DFT results

monoclinic HfO2, Cu–Y defect pair (Cu_i–Y_Hf), charge +1, spin 1/2, about C1 symmetry, nucleus: Hf with 7 O at 2.05 to 2.23 Å and 1 Cu at 2.55 Å, 2.55 Å from the atom with the most spin by DD-PBE0 on HSE06 geometries (remark: hardly checked against measurements for such a metal; the isotropic part lacks core polarization) -> isotropic ¹⁷⁷Hf hyperfine coupling a -5.66 MHz, axial ¹⁷⁷Hf hyperfine coupling b (A∥ = a + 2b) -0.30 MHz
SnF4(001) surface, reaction Sn(THF)* + 4 F* → Sn vacancy + SnF4(THF)(g) at a top Sn atom (originally bonded to 6 F), A = 1.65 nm² per surface cell by HSE06-D3(BJ)//r2SCAN+rVV10 (remark: not checked against measurements) -> desorption energy of the etch product 4.20 eV
substitutional H at the Co site 0.1 Å below the Co/Si-terminated CoSi(100) surface, H at the side of the vacancy, vacancy formation included by rev-vdW-DF2 -> height of H above the clean surface's top atoms 1.45 Å, displacement of H from the lattice site 2.39 Å, distance from H to the nearest Si 1.51 Å, Bader charge of H -0.58 e, largest displacement of a host atom 0.17 Å
O diffusion along the coincidence interface of Ru(0001) with N-terminated WC-type TaN(0001), coincidence-site match of 16:13 surface cells, θ = 13.9°, TaN strain 2.2%, 2.2% by DFT-r2SCAN (remark: this method missed its lab check; an idealized interface) -> energy of the substitutional O above the most stable state of O there 0.00 eV, energy of the interstitial O above the most stable state of O there 1.33 eV
Si dangling bond (backed by three Si) with added H near the interface of HfO2/SiO2 on Si(001), in the silicon layer, 0.7 Å away from interface 4 with SiO2, bottom (001) face by HISS (remark: one site in one model; a lower structure may be missing; the same calculation in HSE06 missed its lab check) -> passivation reaction energy (negative if exothermic) exchanging atoms with H2 molecules (Fermi level at mid-gap of Si) -1.11 eV
a-InGaO (In:Ga = 1:5), Ga atom (bonded to 4 O; to 5 O without the defect; 3.80 Å from the defect) at interstitial H (charge -1; as a hydroxyl; nearest metals Ga at 2.6 Å, Ga at 2.7 Å, Ga at 2.8 Å, Ga at 2.9 Å and Ga at 3.0 Å) by HSE06 on r2SCAN geometries (remark: such values missed their lab check; a learned potential made the glass; metals trap two of the electrons, and in HSE06 such forms are almost never as stable as charge +1; includes a lasting rearrangement of the glass) -> quadrupole coupling C_Q of ⁷¹Ga 33.4 MHz
rhombohedral AlLaO3 (space group R-3c), N at the O position, M_tot = 2 μ_B at q = +1, M_tot = 1 μ_B at q = 0 by DD-r2SCAN (remark: one charge is never the lowest (negative U); the spin is unsure; such values missed their lab check) -> vertical emission energy if radiative (electron capture at charge +1) 3.37 eV, vertical photoionization energy (electron release from charge 0) 5.54 eV, vertical emission energy if radiative (hole capture at charge 0) 0.70 eV, vertical photoionization energy (hole release from charge +1) 2.87 eV
aqueous Si-N bond-breaking etch reaction between two HF molecules and the Si(NHSiH3)(NH2)2-NH2 cluster model of SiN_x, 3 additional explicit water molecules, 1 M preassociated etchant, associative pathway by r2SCAN-D4/SMD//B3LYP-D4 (remark: this method missed its lab check; ωB97M-V's Si-N barriers are far below those from measured etch rates) -> Gibbs energy barrier at 25 °C (largest rise from the reactants or any minimum reached first, even off the path) 42.2 kJ/mol, log10 of the Eyring rate per bond in s⁻¹ (25 °C, 1 mol/L of preassociated etchant) 5.4
rutile SnO2 (space group P4_2/mnm), Ru at the Sn position, charge +1, spin 3/2, about D2h symmetry, nucleus: Sn with 6 O at 2.04 to 2.12 Å, 3.2 Å from the atom with the most spin, mean of 2 alike by r2SCAN on HSE06 geometries (remark: the isotropic part lacks core polarization) -> isotropic ¹¹⁹Sn hyperfine coupling a -160 MHz, axial ¹¹⁹Sn hyperfine coupling b (A∥ = a + 2b) -6.01 MHz
Mo3Si (space group Pm-3n), S diffusing interstitially, S2 pressure of 1 bar, dilute limit assumed, compound phases excluded by r2SCAN+rVV10 + harmonic transition-state theory on rescaled r2SCAN geometries and vibrations (remark: not checked against measurements) -> log10 of the permeability in atoms/(m s) (100 °C) -55.4, log10 of the permeability in atoms/(m s) (400 °C) -22.7, log10 of the permeability in atoms/(m s) (800 °C) -7.5
diamond (C), substitutional Tc dopant, charge: 0 e, spin state: S = 1/2, approximate point group: -42m (D_2d) by DD-PBE0 on HSE06 geometries -> net spin on all the C atoms 0.23 electrons, net spin on all the Tc atoms 0.77 electrons
O vacancy holding one H in amorphous In-Sn oxide (In:Sn = 9:1), averaged over sites by HISS (remark: a learned potential made the glass; not checked against measurements; in r2SCAN it would probably ionise first at most sites) -> lowest single-hop barrier (charge +1, from H on metal to a hydroxyl) 1.61 eV, lowest single-hop barrier (charge +1, H moves among the metals) 1.50 eV
substitutional N on an O site near the amorphous Al2O3/amorphous InGa3Zn2O8 interface, site in the amorphous InGa3Zn2O8 film, 2.5 Å off interface 1, bonds to 2 gallium and 2 zinc by TASK (remark: one site in one model; a metastable level in HSE06; the glass itself may hold the carrier; includes a wider rearrangement of the stack; not converged with the cell's size; an unsure charge correction; the same calculation in HSE06 missed its lab check) -> transition level above valence band of amorphous InGa3Zn2O8 (+5/+4) 2.40 eV, transition level above valence band of amorphous InGa3Zn2O8 (+4/+3) 0.51 eV
Sc segregant at the Al-terminated Mo(110)/α-Al2O3(0001) coincidence interface, 1 solute per 0.77 nm², 11:4 surface unit cell match, twist angle 7.1°, Al2O3 strain 2.4% and -3.9% by RPBE (remark: the same calculation in r2SCAN missed its lab check; an idealized interface, with no sites tried inside the Al2O3; the cell's two interfaces act on each other across the thin layer) -> Rice-Wang change in the work of separation per solute atom (negative if embrittling) (solute on the Mo fracture surface) 1.15 eV
Ge(100)-(2×1), with one SH and one H on each dimer, and every SH on the same side of the row, etch step (*Ge)2(*GeH)Ge(SH) + H2O(g) + H2O(g) → (*Ge)(*GeH)Ge(OH)(SH) + *GeH + H2O(g) (H2O breaking the Ge-Ge back bond, with a second H2O as the proton's relay), at a site where one Ge atom starts bonded to S at 2.26, Ge at 2.45, Ge at 2.46, Ge at 2.50 Å, 1.28 nm² cell by rev-vdW-DF2//r2SCAN+rVV10 (remark: not checked against measurements; a better way to the gas may need less) -> desorption energy of the gaseous product 0.49 eV
OH-terminated α-cristobalite SiO2(101) with 4.9 single Si-OH groups per nm², band of the Si-O stretch of OH bonded to Si (mixed with the bend of OH bonded to Si; motion of the slab's own bonds; 5 modes per cell) at the reacting site before the step O-H* + Hf(MeCp)2Me(OMe) → O-Hf(MeCp)Me(OMe)* + MeCpH, A_cell = 1.6 nm² by r2SCAN+rVV10 (remark: such values missed their lab check in r2SCAN+rVV10) -> harmonic wavenumber of the band's lowest mode 891 cm-1, harmonic wavenumber of the band's highest mode 957 cm-1